First-principles data

We ran r²SCAN on TaMoS<sub>4</sub> (Cm) (remark: doubtful: it includes the strain energy of another functional's geometry) and found that its heat of formation is -1.08 eV per atom.